DFT results

PET-OMat-S (machine-learned potential) run on Ru₃PtAl₄ (#47) finished: softest optical mode frequency at q = 0 (negative if unstable) = 93.99 cm^-1
r2SCAN meta-GGA run on PtGe (#156) finished: softest optical mode frequency at q = 0 (negative if unstable) = 43.98 cm^-1